DFT results

stibnite antimony sulfide, C_S defect, at the 4c position, 3 × Sb at ⟨d⟩ = 2.72 Å | DD-RSH-CAM | C–Sb nearest-neighbour bond length for charge -2 2.18 Å | distance of the C atom from the lattice site, charge -2 0.41 Å
GaAlSb2 [P-4m2], C on Ga's site, an ordered alloy | HSE06 | C–Sb nearest-neighbour bond length for charge +1 2.29 Å | distance of the C atom from the lattice site, charge +1 0.02 Å